DFT results

r2SCAN meta-GGA run on iron iridium germanide Fe₂IrGe in F4̄3m finished: interband ε2 (3 eV) = 9.9, interband ε2 (5 eV) = 11
r2SCAN+U run on AlNi₂YSr₂O₇ in Ima2 finished: distance to the next valence band of its spin = 0.00 eV
r2SCAN+rVV10 run on barium zinc manganese telluride BaZnMnTe₃ in Cmcm finished: mean spins with what they induce (Mn) = 5 μB
r2SCAN meta-GGA run on intermetallic Ca₆Ga₂Bi in Immm finished: formation energy = -0.53 eV per atom